Calculations on MgRuAl<sub>11</sub> in C2/m with r2SCAN yield a resistivity times mean free path along worst axis of 16.5 ×10⁻¹⁶ Ω m².
Calculations on Mg<sub>3</sub>RhPd in Cmcm with r2SCAN yield an electrons per atom (filled shells, Rh 4d) of 9.0, a band centre from the Fermi level (filled shells, Rh 4d) of -2.05 eV, an electrons per atom (filled shells, Pd 4d) of 9.6 and a band centre from the Fermi level (filled shells, Pd 4d) of -3.35 eV.
Calculations on Cs2CaAg2(SCN)6·2H2O in P21/c with r2SCAN+rVV10 yield an electrons per atom (filled shells, S 3p) of 4.3 and a band centre from the valence band top (filled shells, S 3p) of -2.78 eV.
With r2SCAN+rVV10, we obtain for Gd<sub>2</sub>Cl<sub>3</sub> (gadolinium sesquichloride) in C2/m an elastic constant (C44) of 16.4 GPa, an elastic constant (C55) of 18.6 GPa, an elastic constant (C66) of 22.5 GPa, an elastic constant (C15) of 5.9 GPa, an elastic constant (C25) of 4.8 GPa and an elastic constant (C35) of 9.7 GPa.
Calculations on C<sub>14</sub>H<sub>17</sub>ClN<sub>2</sub> in P-1 with r2SCAN+rVV10 yield a calculated least direct gap of 4.15 eV.
Calculations on CuIn<sub>2</sub>Se<sub>4</sub> in I-4 with r2SCAN+rVV10 yield a states at the Fermi level of 0.68 per eV per atom.
Calculations on Zr<sub>2</sub>AsPS<sub>2</sub> in Imm2 with r2SCAN yield a mean Bader charge (Zr) of 1.96 e, a mean Bader charge (As) of -0.72 e, a mean Bader charge (P) of -0.96 e and a mean Bader charge (S) of -1.12 e.
Calculations on tetragonal europium titanate with r2SCAN+U yield a mean spins with what they induce (Eu) of 6.99 μB.
With r2SCAN, we obtain for PtAuSn2 in P-3m1 a states at Fermi level with spin-orbit coupling of 0.45 per eV per atom.
With r2SCAN, we obtain for Zr4NbZn3 in P4/mmm an interband ε2 (3 eV) of 17 and an interband ε2 (5 eV) of 8.9.
Calculations on Sr<sub>2</sub>MgSi<sub>2</sub>O<sub>7</sub> (strontium magnesium disilicate) in P2<sub>1</sub>/c with r2SCAN yield a hole mass (at 10° from c) of 3.7 m_e, a hole mass (along b) of 5.6 m_e and a hole mass (at 10° from the normal to the bc plane) of 18 m_e.
With r2SCAN+rVV10, we obtain for Na<sub>2</sub>InAsTe<sub>4</sub> in P2/m an electron density of states mass of 0.29 m_e, an effective density of conduction states at 300 K of 3.9e+18 per cm³, a distance to the next conduction band of 1.73 eV, a hole mass of 0.51 m_e, a hole density of states mass of 2.4 m_e and an effective density of valence states at 300 K of 9.5e+19 per cm³.